DFT results

We ran r²SCAN+rVV10 on a top La atom (originally bonded to 8 Cl) carrying 2 SCH3 (the surface has 2 Cl fewer) on LaCl3(10-10) slab (1.96 nm² surface cell) and found that its Bader charge of the La atom is 2.08 e, its total Bader charge of the ligands is -1.18 e, its outward displacement of the La atom is 0.02 Å, its length of the La atom's shortest bond to the surface is 2.90 Å and its number of the La atom's remaining bonds to the surface is 6.